* single F-for-O substitution in amorphous-phase InGaZnO4, on the oxygen site formerly bound to zinc at 1.97 Å, gallium at 2.01 Å and indium at 2.11 and 2.54 Å, Fermi energy at the conduction band edge, with respect to ½F2 and ½O2: DD-PBE0 (remark: a learned potential made the glass; not checked against measurements; one site in one model) formation energy (charge +1) -0.71 eV